First-principles data

a mean-field microkinetic model on optB88-vdW//rev-vdW-DF2 (worse than guessing on published processes) run on CpNi(η³-C3H5)/Al(C2H5)3 thermal ALD process for NiAl on Al/Ni-terminated NiAl(110), doses: 10 Pa for 2 s then 100 Pa for 10 s, with 5 s purges (remark: this model missed its lab check; the model has no sink for the precursor's carbon, so any that stays limits growth; no growth of NiAl, with solid C favoured; that may be false, as this functional puts deposition too far uphill; not yet steady) finished: net Al growth per cycle (100 °C) = 0.00 atoms/nm², net Ni growth per cycle (100 °C) = 0.00 atoms/nm², net Al growth per cycle (200 °C) = 0.00 atoms/nm², net Ni growth per cycle (200 °C) = 0.00 atoms/nm²
a mean-field microkinetic model on r²SCAN+rVV10//rev-vdW-DF2 (worse than guessing on published processes) run on thermal ALD of Al3Sc on Al/Sc-terminated Al3Sc(111) using Sc(acac)3 followed by Al(CH3)3, doses: 10 Pa for 2 s then 100 Pa for 10 s, with 5 s purges, acac: acetylacetonate (remark: this model missed its lab check; the model has no sink for the precursor's carbon, so any that stays limits growth; no growth of Al3Sc, with solid C favoured; that may be false, as this functional puts deposition too far uphill) finished: net Al growth per cycle (200 °C) = 0.00 atoms/nm², net Sc growth per cycle (200 °C) = 0.00 atoms/nm²
a mean-field microkinetic model on RPBE//rev-vdW-DF2 (worse than guessing on published processes) run on thermal ALD of CuAl2 on Al-terminated θ-CuAl2(001) from [CuCl]3, then AlH(CH3)2, doses: 10 Pa for 2 s then 100 Pa for 10 s, with 5 s purges (remark: this model missed its lab check; growth from the precursor alone may be false; saturation is unsure, as dense layers rebuild the surface; the cycles deposit an excess of the co-reactant's metal, with solid C favoured; the co-reactant alone keeps depositing its own metal; may be a numerical spike) finished: net Al growth per cycle (300 °C) = 1100 atoms/nm², net Cu growth per cycle (300 °C) = 0.13 atoms/nm²
a mean-field microkinetic model on RPBE//rev-vdW-DF2 (worse than guessing on published processes) run on three-step thermal ALD of IrAl on the Al/Ir-terminated (110) surface of IrAl with IrH(PF3)4, Al(N(CH3)2)3 and H2 dosed in that order, doses: 10 Pa for 2 s then 100 Pa for 10 s then 100 Pa for 10 s, with 5 s purges (remark: this model missed its lab check; growth from the precursor alone may be false; no growth of IrAl, with solid AlN favoured; that may be false, as this functional puts deposition too far uphill) finished: net Al growth per cycle (200 °C) = 0.00 atoms/nm², net Ir growth per cycle (200 °C) = 0.00 atoms/nm², net Al growth per cycle (300 °C) = 0.00 atoms/nm², net Ir growth per cycle (300 °C) = 0.00 atoms/nm²
a mean-field microkinetic model on RPBE//rev-vdW-DF2 (worse than guessing on published processes) run on CoAl thermal ALD on Al/Co-terminated CoAl(110) using sequential pulses of Co(acac)2, AlI3 and H2, doses: 10 Pa for 2 s then 100 Pa for 10 s then 100 Pa for 10 s, with 5 s purges, acac: acetylacetonate (remark: this model missed its lab check; the model has no sink for the precursor's carbon, so any that stays limits growth; no growth of CoAl; that may be false, as this functional puts deposition too far uphill) finished: net Al growth per cycle (400 °C) = -0.028 atoms/nm², net Co growth per cycle (400 °C) = -0.028 atoms/nm²
a mean-field microkinetic model on rev-vdW-DF2 (worse than guessing on published processes) run on thermal ALD of RuAl on Al-terminated RuAl(100) from Ru(dmbd)(CO)3, then AlH3(N(CH3)3), doses: 10 Pa for 2 s then 100 Pa for 10 s, with 5 s purges, dmbd: 2,3-dimethylbutadiene (remark: this model missed its lab check; growth from the precursor alone may be false; the model has no sink for the precursor's carbon, so any that stays limits growth; some by-products' volatility is assumed; no growth of RuAl, with solid C favoured; that may be false, as this functional puts deposition too far uphill; not yet steady) finished: net Al growth per cycle (100 °C) = 0.0068 atoms/nm², net Ru growth per cycle (100 °C) = 0.00 atoms/nm²
a mean-field microkinetic model on optB88-vdW//rev-vdW-DF2 (worse than guessing on published processes) run on thermal ALD of TiAl on Al-terminated γ-TiAl(110) from Ti(N(CH3)2)3Cp, then Al(CH3)3, then H2, doses: 10 Pa for 2 s then 100 Pa for 10 s then 100 Pa for 10 s, with 5 s purges (remark: this model missed its lab check; the model has no sink for the precursor's carbon, so any that stays limits growth; no growth of TiAl, with solid C favoured; that may be false, as this functional puts deposition too far uphill; not yet steady) finished: net Al growth per cycle (400 °C) = 0.34 atoms/nm², net Ti growth per cycle (400 °C) = 0.00 atoms/nm²
a mean-field microkinetic model on optB88-vdW//rev-vdW-DF2 (worse than guessing on published processes) run on thermal ALD of Al3Ti on Al-terminated Al3Ti(110) from Ti(N(CH3)2)2Cl2, then Al(CH3)3, doses: 10 Pa for 2 s then 100 Pa for 10 s, with 5 s purges (remark: this model missed its lab check; growth from the precursor alone may be false; the model has no sink for the precursor's carbon, so any that stays limits growth; saturation is unsure, as dense layers rebuild the surface; no growth of Al3Ti, with solid C favoured; that may be false, as this functional puts deposition too far uphill; not yet steady) finished: net Al growth per cycle (300 °C) = 0.00 atoms/nm², net Ti growth per cycle (300 °C) = 0.00 atoms/nm²